First-principles data

We ran HSE06 at r2SCAN's lattice on the silicon–zinc complex (Si_Ga–Zn_Ga) in gallium nitride (charge 0, C1 symmetry, local vibrational mode: the 3rd highest of 8, mainly a stretch of N-Si) (remark: may lie within the host's longitudinal optical band) and found that its harmonic wavenumber is 775 cm-1.

We ran RPBE on Nb substituting for Rh at the Σ5 (310)[001] symmetric tilt grain boundary in CsCl-type RhAl (one solute atom per 0.84 nm²) (remark: not checked against measurements) and found that its Rice-Wang change in the work of separation per solute atom (negative if embrittling) (solute at its most stable site on either fracture surface) is 0.60 eV.

When loss of a C atom from CCC* to the Co/Si-terminated CoSi2(110) surface, leaving C2* + C* is calculated with optB88-vdW//rev-vdW-DF2 (remark: the same calculation in rev-vdW-DF2 missed its lab check), the activation barrier from the adsorbed reactant is 1.79 eV.

When a single Ti adatom at an A step (with a square microfacet) of Pt(111) is calculated with transition-state theory on RPBE with PBEsol's prefactor (remark: the same calculation in r2SCAN+rVV10 missed its lab check on barriers), the rate per path of descending the step by a hop (25 °C) is 0.11 s⁻¹, the rate per path of descending the step by a hop (100 °C) is 57 s⁻¹, the rate per path of descending the step by a hop (250 °C) is 70000 s⁻¹ and the rate per path of descending the step by a hop (400 °C) is 3.6e+06 s⁻¹.